Calculated properties

r2SCAN+rVV10 gives Tl<sub>2</sub>SrCdCl<sub>6</sub> in R-3 a distance to the next valence band of 0.00 eV.
r2SCAN meta-GGA predicts that Tl<sub>3</sub>HgCd<sub>2</sub>F<sub>9</sub> in P-3m1 has a distance to the next valence band of 0.00 eV.
r2SCAN+rVV10 predicts that Fr<sub>2</sub>LaInCl<sub>6</sub> in Fm-3m has a distance to the next valence band of 2.50 eV.
r2SCAN meta-GGA predicts that CaAgAsO4 in Cmcm has a distance to the next valence band of 0.00 eV.